According to mBEEF, Cd1 I2 in P-3m1 has a calculated band gap of 2.88 eV. As measured, Cd1 I2 (phase not stated) has a band gap of 3.5 eV.
At the r2SCAN+rVV10 level, Mn substituting for Ti (site 3 of 4) in WTi2C2Si in P3m1 (1 in 16) (remark: doubtful: the cells may differ in a second way, such as a distortion that only some of them made, so their differences needn't come from the stated change) shows a substitution energy of 1.78 eV.
According to LDA, a Co dopant on a Pt site in Au3 Pt1 in Pmm2 (1 in every 8 substituted) has a density of states within about 0.4 eV of the Fermi level of 0.532 states/eV per atom, a spin polarisation near the Fermi level of -23.49 %, a net spin moment of the cell of 2.044 μB and a largest spin moment on one atom of 1.879 μB.
According to PBEsol, NbVO5 in P4/nmm has a volume of 13.3 Å³ per atom.
According to r2SCAN+D3(BJ), Pb substituting for Ga (site 2 of 3) in In3Ga3SeTe5 in Cm (1 in 9) (remark: doubtful) has a substitution energy of 1.16 eV.
At the r2SCAN+SOC level, the (100) surface of InAl2As3 in Cmc21 (12.3 Å film) (remark: doubtful: it includes the strain energy of another functional's geometry) shows a surface energy of 0.73 J/m².
According to HISS, Y4Co2Pd in C2/m has a volume of 21.6 Å³ per atom.
At the DD-RSH-CAM level, Al5 Ga1 N5 P1 in R3 shows a calculated widest gap near the Fermi level of 3.593 eV and a calculated gap between filled and empty levels of 3.593 eV.
According to TM, Pd5 Sn1 in R32 has a volume of 15.4 Å³ per atom.
According to PBEsol, V substituting for Ti in ε-Ti2N in P42/mnm (25% V) (remark: doubtful: the average over energy may be far from the value at the Fermi level itself, and can even change the other way) has a density of states within about 0.4 eV of the Fermi level of 0.573 states/eV per atom.
According to r2SCAN+rVV10, Br4 Co3 Cr1 Te4 in P1 (remark: doubtful) has a magnetic moment of 0.25 μB per atom.
According to LDA, a sheet of GaSe2 in P-1 (2 layers) has a hole mass (harmonic mean over directions) of 1.097 m_e.
At the r²SCAN level, the (100) surface of ScNiAlN in P4/nmm (9.9 Å film) shows a work function of 3.62 eV.
At the r²SCAN level, Ga3 Sr2 in Cmcm shows a formation energy of -0.56 eV per atom.
According to r²SCAN, Fe2PdNi6 in C2/m has a magnetic moment of 1.15 μB per atom.
According to SCAN+rVV10, a Cd dopant on a Ni site in Ba1 Ni1 O3 in P6_3mc (1 in every 6 substituted) (remark: doubtful: it includes the strain energy of another functional's geometry) has a substitution energy of 4.01 eV.
According to PBEsol, Co1 Ga1 Hf1 Ni1 in F-43m has a density of states within about 0.4 eV of the Fermi level of 0.797 states/eV per atom, a spin polarisation near the Fermi level of -1.54 % and a largest spin moment on one atom of 0.086 μB.
According to rev-vdW-DF2, an Al dopant on a Sn site in PbCl2-type SnCl2 (1 in every 8 substituted) has a substitution energy of 0.08 eV.
According to r²SCAN, Li1 Zr3 in I4/mmm has a density of states within about 0.4 eV of the Fermi level of 1.038 states/eV per atom.
At the r²SCAN level, Hf2 Pd1 Sb1 Ti4 in Pm shows a mean distance from Ti to its 14 nearest neighbours of 3.049 Å and a mean distance from Hf to its 14 nearest neighbours of 3.059 Å.
According to r²SCAN, a (010)-oriented Cu2 S3 Si1 Te1 Zn1 surface in Cm (11.3-Å-thick slab) has an ionization energy of 5.67 eV.
At the SevenNet-0 (machine-learned potential) level, Cu2 S3 Se1 Si1 Zn1 in Ama2 shows a bulk modulus of 70 GPa.
According to r²SCAN, a neutral Cr vacancy in Mo3Cr in Pm-3n (32-atom cell) has a mean outward shift of the defect site's first shell of neighbours of -0.009 Å and a largest shift of a host atom of 0.016 Å.
At the PBEsol+DMFT level, a Pt dopant on a Pd site in O6 Pd2 Zr1 in P-31m (1 in every 6 substituted) shows a largest lasting moment of a d shell in the paramagnet of 0.042 μB and a largest instantaneous moment of a d shell of 1.101 μB.
At the r²SCAN level, a Se dopant on an As site (site 2 of 3) in As7 In8 Sb1 in R3 (1 in every 14 substituted) shows a lattice constant a of 10.70 Å, a lattice constant c of 13.08 Å, a mean distance from the doped site to its 4 nearest neighbours of 2.794 Å and a change in volume per atom of 0.916 %.
According to r2SCAN+rVV10, an Ag dopant on a Ti site in Ruddlesden-Popper Sr2TiO4 in I4/mmm (1 in every 5 substituted) has a net spin moment of the cell of 1 μB and a largest spin moment on one atom of 0.386 μB.
At the PBEsol+U level, Cd substituting for Cu in CsK4CuO2Se in P4/mmm (1 in 4) (remark: doubtful: the moment doesn't fit the electron count, so bands are partly filled on this k-mesh) shows a net spin moment of the cell of 0.750 μB and a largest spin moment on one atom of 0.152 μB.
At the AM05 level, the (110) surface of MgRuRhSi in F-43m (8.4 Å film) shows a work function of 4.03 eV.
At the SOGGA level, the (110) surface of BaCuGa2 in Cmcm (7.8 Å film) shows a density of states within about 0.2 eV of the Fermi level of 0.674 states/eV per atom.
According to HSE06, a (101)-oriented Rh5 Sc1 Ti4 surface in P4/mmm (11.7-Å-thick slab) (remark: doubtful: it includes the strain energy of another functional's geometry) has a surface energy of 2.07 J/m².
At the PBEsol level, a neutral Ge-on-Si antisite (site 3 of 5) in Sn3Ge4Si5 in Pm (24-atom cell) shows a density of states within about 0.4 eV of the Fermi level of 0.070 states/eV per atom.
According to SevenNet-l3i5 (machine-learned potential), the neutral Ga vacancy in Al6 Co1 Ga2 in P31m (54-atom cell, μi = μi(pure element)) has a formation energy of 0.92 eV.